Calculated properties

Within DFT (r2SCAN), tetragonal Ca₂Au₅Si (space group I4mm) is found to have an absorptive part of the interband relative permittivity at 3 eV of 4.9 and an absorptive part of the interband relative permittivity at 5 eV of 4.8. tetragonal MoFe₂Ni (space group I4̄m2) was studied in DFT (r2SCAN), where its absorptive part of the interband relative permittivity at 3 eV equals 32 and its absorptive part of the interband relative permittivity at 5 eV equals 8.6. Within DFT (r2SCAN), MgPt2Ag (space group I4/mmm) is found to have an absorptive part of the interband relative permittivity at 0.5 eV of 41, an absorptive part of the interband relative permittivity at 0.75 eV of 21, an absorptive part of the interband relative permittivity at 1 eV of 20, an absorptive part of the interband relative permittivity at 1.25 eV of 20, an absorptive part of the interband relative permittivity at 1.5 eV of 19 and an absorptive part of the interband relative permittivity at 2 eV of 14. KTiS2 (space group R-3m) was studied in DFT (r2SCAN), where its absorptive part of the interband relative permittivity at 0.5 eV equals 18, its absorptive part of the interband relative permittivity at 0.75 eV equals 8.7, its absorptive part of the interband relative permittivity at 1 eV equals 3.8, its absorptive part of the interband relative permittivity at 1.25 eV equals 0.85, its absorptive part of the interband relative permittivity at 1.5 eV equals 0.19 and its absorptive part of the interband relative permittivity at 2 eV equals 0.47.